Simulation summary

SnCuAu2 (space group R3m), Zn-on-Au substitution (ZnAu) (11-fold site), 12.5% Zn
functional: LDA
electronic density of states near the Fermi level (within about 0.4 eV): 0.337 states/eV per atom

InPd (space group Pm-3m), Si-on-Pd substitution (SiPd), 1 in 16
functional: PBEsol
electronic density of states near the Fermi level (within about 0.4 eV): 0.343 states/eV per atom

1T-TiS2 (space group P-3m1), La substituting for Ti, 1 in 9
functional: rVV10
electronic density of states near the Fermi level (within about 0.4 eV): 0.270 states/eV per atom

Al7Ni5Ca (space group Imm2)
functional: HSE03
electronic density of states near the Fermi level (within about 0.4 eV): 0.355 states/eV per atom